{"formula": "clean Si(001)-2×1", "case": "band of the bend of SiH bonded to Ge and two Si (2 modes per cell) at the reacting site after the step Ge2H6(g) → Ge2H5* + H* (at the two atoms of one dimer (bare Si and bare Ge)), 2.4 nm² cell", "xc": "PBEsol", "remark": "the product may have lower forms", "mean harmonic wavenumber weighted by IR intensity [cm^-1]": 581}
{"formula": "anatase TiO2", "case": "Y–H complex (Y_Ti–H_i), charge 0, C1 but nearly Cs symmetry, local vibrational mode: the 2nd highest of 2, a bend or wag of H across its bond to O", "xc": "HSE06 at r2SCAN's lattice", "harmonic wavenumber ν̃ [cm^-1]": 962}
{"formula": "bare molybdenum (110) substrate", "case": "band of the C-H stretch of CH bonded to two C and two Mo (4 modes per cell) at the reacting site before the step C5H5* + H* → CpH (earlier: CpH dissociates at a bond to H), 1.1 nm² surface cell", "xc": "rev-vdW-DF2", "remark": "such values missed their lab check in r2SCAN+rVV10", "mean harmonic wavenumber weighted by IR intensity [cm^-1]": 3042}
{"formula": "amorphous SiO2 with 4.1 OH/nm²", "case": "band of the rock of CH3 bonded to N (mixed with the rock of CH3 bonded to C; the lower in wavenumber of 2 such; 3 modes per cell) at the reacting site before the step O-H* + (O)2Hf(NEtMe)2* → (O)3Hf(NEtMe)* + HNEtMe (earlier: Hf(NEtMe)4 binds at O-H and loses NEtMe as HNEtMe, then the grafted group loses NEtMe as HNEtMe to another O-H), 1.5 nm² surface cell", "xc": "r2SCAN+rVV10", "remark": "such values missed their lab check in r2SCAN+rVV10; one small patch, and a learned potential made the glass", "mean harmonic wavenumber weighted by IR intensity [cm^-1]": 1112, "harmonic frequency ω of the deuterated analog (D for H) [cm^-1]": 880}
{"formula": "baddeleyite (ZrO2)", "case": "C–Ga complex (CO–GaZr), charge +1, at a 3-fold site of O, C1 symmetry, local vibrational mode: the 2nd highest of 2, an asymmetric O-C-O stretch", "xc": "PBEsol at r2SCAN's lattice", "remark": "its lab check passed, but had no case like this; the structure may be metastable in r2SCAN", "harmonic wavenumber ν̃ [cm^-1]": 906}
{"formula": "bare iridium (111) substrate", "case": "band of the bend of IrH bonded to 9 Ir (the higher in wavenumber of 2 such; one mode per cell) at the reacting site before the step Me* + H* → CH4 (earlier: CH4 dissociates at a bond to H), 1.0 nm² surface cell", "xc": "rev-vdW-DF2", "remark": "such values missed their lab check in r2SCAN+rVV10", "band position (harmonic approximation) [cm^-1]": 446}
{"formula": "zincblende GaAs", "sg": "F-43m, No. 216", "case": "O–Si complex (OAs–SiGa), charge 0, Cs symmetry, local vibrational mode: the 2nd highest of 4, an asymmetric As-Si-As stretch", "xc": "RPBE at r2SCAN's lattice", "vibrational wavenumber in the harmonic approximation using a cell with 64 sites and a single k point [cm^-1]": 413}
{"formula": "beta-Ga2O3", "case": "Be–F complex (BeGa–FO), charge 0, at a 4-fold site of Ga and a 3-fold site of O, Cs symmetry, local vibrational mode: the 2nd highest of 2", "xc": "HSE06 at r2SCAN's lattice", "remark": "its lab check passed, but had no case like this; may lie within the host's longitudinal optical band", "harmonic wavenumber ν̃ [cm^-1]": 854}
{"formula": "(0001) surface of β-Si3N4 bearing 6.0 NH2 and 6.0 NH per square nanometer", "case": "band of the antisymmetric Si-N stretch of N bonded to Hf and two Si (one mode per cell) at the reacting site after the step N-HfCl(NH2)2* + NH3 → N-Hf(NH2)3* + HCl (earlier: HfCl4 binds at N-H and loses Cl as HCl, then NH3 replaces the grafted group's Cl with NH2, releasing HCl (twice)), 1.5 nm² surface cell", "xc": "r2SCAN+rVV10", "remark": "such values missed their lab check in r2SCAN+rVV10; the product may have lower forms", "band position (harmonic approximation) [cm^-1]": 1054, "harmonic frequency ω of the deuterated analog (D for H) [cm^-1]": 1052}
{"formula": "clean GaN(10-10)", "case": "band of the O-H stretch of weakly hydrogen-bonded OH bonded to Ga (one mode per cell) at the reacting site after the step H2O(g) → OH* + H* (at two bonded surface atoms (bare Ga and bare N)), 1.3 nm² cell", "xc": "rev-vdW-DF2", "remark": "the product may have lower forms", "band position (harmonic approximation) [cm^-1]": 3615}
{"formula": "m-HfO2(-111) surface without adsorbates", "case": "band of the antisymmetric Hf-O stretch of O bonded to three Hf (mixed with the skeletal bend at Hf bonded to seven O; one mode per cell) at the reacting site before the step HfCl3* → HfCl2* + Cl* (earlier: HfCl4 dissociates at its bond to Cl), 1.3 nm² surface cell", "xc": "PBEsol", "remark": "such values missed their lab check in r2SCAN+rVV10", "band position (harmonic approximation) [cm^-1]": 687}
{"formula": "quartz-type GeO2", "case": "N–P complex (NO–PGe), charge 0, C1 symmetry, local vibrational mode: the 7th highest of 7, in a phonon gap", "xc": "r2SCAN", "remark": "its lab check passed, but had no case like this", "harmonic wavenumber ν̃ [cm^-1]": 390, "harmonic vibrational frequency with the defect's ¹⁴N replaced by ¹⁵N [cm^-1]": 389}
{"formula": "OH-terminated α-Al2O3(0001) with 15.3 bridging OH nm⁻²", "case": "band of the bend of OH bonded to two Al and Ti (mixed with the bend of OH bonded to two Al; the 4th highest in wavenumber of 4 such; one mode per cell) at the reacting site after the step O-SiMe3* + TiCl4 → O-TiCl3* + SiMe3Cl (earlier: SiMe3(NMe2) binds at O-H and loses NMe2 as HNMe2), 1.4 nm² surface cell", "xc": "r2SCAN+rVV10", "remark": "such values missed their lab check in r2SCAN+rVV10; the product may have lower forms", "band position (harmonic approximation) [cm^-1]": 872}
{"formula": "bare Ru(0001)", "case": "gain peak (mostly the umbrella of CH3 bonded to C) in the infrared difference spectrum (after less before, reacting groups only, field normal to the surface, 20 cm-1 line width) of the step SiH3(NiPr2) → SiH3* + NiPr2*, 1.0 nm² cell", "xc": "r2SCAN+rVV10", "remark": "such values missed their lab check in r2SCAN+rVV10; the product may have lower forms", "band position (harmonic approximation) [cm^-1]": 1372}
{"formula": "4H-SiC", "sg": "P63mc, No. 186", "case": "P–vacancy complex (PSi–VSi), 4H polytype, charge -3, Cs symmetry, local vibrational mode: the 3rd highest of 3 found about its light atoms, mostly of atoms other than the defect's P, in a phonon gap", "xc": "PBEsol at r2SCAN's lattice", "remark": "its lab check passed, but had no case like this; the defect has a further local mode, which wasn't calculated", "harmonic wavenumber ν̃ [cm^-1]": 686}
{"formula": "molybdenite (MoS2)", "sg": "P63/mmc, No. 194", "case": "F–H complex (F_S–H_i), 2H polytype, at the measured lattice, charge -1, Cs symmetry, local vibrational mode: the 4th highest of 4, in a phonon gap", "xc": "r2SCAN", "remark": "its lab check passed, but had no case like this", "harmonic wavenumber ν̃ [cm^-1]": 257}
{"formula": "wurtzite AlN", "sg": "P63mc", "case": "C on N's site next to interstitial H, charge +1, Cs symmetry, local vibrational mode: the highest of 2, mainly a stretch of C-H", "xc": "RPBE at r2SCAN's lattice", "harmonic wavenumber ν̃ [cm^-1]": 2895}
{"formula": "clean Ge(001)-(2×1) surface", "case": "band of the rock of SiH2 bonded to C and Ge (mixed with the rock of CH3 bonded to Si; one mode per cell) at the reacting site after the step SiH3CH3(g) → SiH2CH3* + H* (at the two atoms of one dimer (bare Ge and bare Ge)), 2.6 nm² surface cell", "xc": "r2SCAN+rVV10", "remark": "the product may have lower forms", "band position (harmonic approximation) [cm^-1]": 445, "harmonic frequency ω of the deuterated analog (D for H) [cm^-1]": 334}
{"formula": "amorphous InGaZnO4 with 6.9 OH/nm²", "case": "band of the Ga-O stretch of OH bonded to Ga and W (mixed with the antisymmetric W-F stretch of F bonded to W; Ga-F stretch of F bonded to Ga and W; one mode per cell) at the reacting site after the step O-H* + WF6 → O-WF5* + HF, 1.2 nm² surface cell", "xc": "rev-vdW-DF2", "remark": "such values missed their lab check in r2SCAN+rVV10; one small patch, and a learned potential made the glass; the product may have lower forms", "band position (harmonic approximation) [cm^-1]": 557}
{"formula": "CuAu-I ordered InGaAs2", "sg": "P-4m2", "case": "S on As's site next to interstitial H, In and Ga in alternate (001) planes (the real alloy is mostly random), charge 0, Cs symmetry, local vibrational mode: the highest of 5, mainly a stretch of Ga-H", "xc": "HSE06 at r2SCAN's lattice", "vibrational wavenumber in the harmonic approximation using a cell with 64 sites and a single k point [cm^-1]": 1677}
{"formula": "bare aluminum (111) substrate", "case": "band of the Si-Al stretch of Al bonded to two Al, C, N and Si (one mode per cell) at the reacting site after the step SiMe3* → SiMe2* + Me* (earlier: SiMe3(NMe2) dissociates at its bond to NMe2), 1.1 nm² surface cell", "xc": "r2SCAN+rVV10", "remark": "such values missed their lab check in r2SCAN+rVV10; the product may have lower forms", "band position (harmonic approximation) [cm^-1]": 375, "harmonic frequency ω of the deuterated analog (D for H) [cm^-1]": 352}
{"formula": "zincblende GaP", "case": "Si–vacancy complex (SiGa–VGa), charge -2, Cs symmetry, local vibrational mode: the 3rd highest of 4", "xc": "HSE06 at r2SCAN's lattice", "vibrational wavenumber in the harmonic approximation using a cell with 64 sites and a single k point [cm^-1]": 440}
{"formula": "MgO", "sg": "Fm-3m", "case": "B on Mg's site next to Ti on Mg's site, charge +3, Cs symmetry, local vibrational mode: the highest of 4", "xc": "r2SCAN", "remark": "its lab check passed, but had no case like this", "harmonic wavenumber ν̃ [cm^-1]": 1160, "ω_harm (defect B: ¹¹B → ¹⁰B) [cm^-1]": 1202}
{"formula": "C", "sg": "Fd-3m", "case": "B on C's site next to Mg on C's site, charge 0, Cs but nearly C3v symmetry, local vibrational mode: the highest of 2, mainly a stretch of C-B", "xc": "HSE06 at r2SCAN's lattice", "harmonic wavenumber ν̃ [cm^-1]": 1414}
{"formula": "HfZrO4", "sg": "Pc", "case": "Al on Zr's site next to C on O's site, polar orthorhombic phase, Hf and Zr in alternate (001) planes, charge +3, at a 3-fold site of O, C1 symmetry, local vibrational mode: the 2nd highest of 3, an asymmetric O-C-O stretch", "xc": "r2SCAN", "remark": "its lab check passed, but had no case like this", "harmonic wavenumber ν̃ [cm^-1]": 1258, "harmonic wavenumber ν̃ with the defect's carbon-12 atom replaced by carbon-13 [cm^-1]": 1226, "ω_harm (¹⁶O→¹⁸O, one O at 1.31 Å from defect C) [cm^-1]": 1241}
{"formula": "zincblende InP", "sg": "F-43m, No. 216", "case": "B–H complex (B_In–H_i), charge -1, C3v symmetry, local vibrational mode: the highest of 7 found about its light atoms, mainly a stretch of B-H", "xc": "PBEsol at r2SCAN's lattice", "remark": "the defect has a further local mode, which wasn't calculated", "vibrational wavenumber in the harmonic approximation using a cell with 64 sites and a single k point [cm^-1]": 2296}